## Y₂S₂Te [P3̄m1]
r2SCANh results
theoretical minimum direct energy gap: 2.989 eV

## SnPtS4 [Imma]
DFT-r2SCAN results
theoretical minimum direct energy gap: 1.407 eV

## PbTiO₃ [C2/m]
DFT-r2SCAN results
remark: doubtful
theoretical minimum direct energy gap: 2.893 eV

## ZrHf₂SSe₅ [P3m1], -0.5% uniaxial strain along [11-20]
DFT-HSE06 results
theoretical minimum direct energy gap: 1.634 eV